DFT results

[DD-PBE0 on HSE06 geometries] α-quartz GeO2 [P3121], substitutional Hf impurity at the Ge site adjacent to an O vacancy defect, charge +1, spin 1/2, about C1 symmetry, nucleus: Ge with 3 O at 1.77 to 1.78 Å, with the most spin (remark: this charge is never the stable one): quadrupole coupling eQVzz/h of ⁷³Ge = -9.87 MHz, net spin on the atom (in its Voronoi cell) = 0.632 electrons